At the optB88-vdW level, W2ReMoS7Se (Pm) (remark: doubtful: it includes the strain energy of another functional's geometry) shows an E_mix (ref. W2Mo2S7Se and W2Re2S7Se, both Pm) of -2.214 meV/atom.